Formula & Space group & System & Functional & Density of states within about 0.2 eV of the Fermi energy [states/eV per atom] & Strain energy per atom [meV atom⁻¹] & Mean biaxial stress (tension positive) [GPa] \\
\hline
Cu₂Ba₂PAs & P6̄m2 & biaxially strained by +1.5% in the (101̄0) plane & PBEsol & 0.178 & 3.687 & 1.767 \\